compound	symmetry	case	theory	remark	result
MnFe2Co4Pd2	P3m1	-	PET-OMat-S (machine-learned potential)	-	K_0 52 GPa
Sb2STe2	-	neutral V_S (6-fold site) in a sheet, 40-atom cell	HSE06	-	thickness between the outermost atoms 7.890 angstrom; average nearest-neighbor outward relaxation at the defect site 0.016 angstrom
IrGe4	P3_121	Zn_Ge (site 2 of 3), 1 in 24	r2SCAN	-	ΔE_sub 0.48 eV
MnFe2PtNi2	P4mm	(110) surface, 5.6 Å film	N12	not the ground state	D(E) averaged from about 0.2 eV below to about 0.2 eV above E_F 0.964 states/eV per atom; maximum site-projected spin moment 3.824 μ_B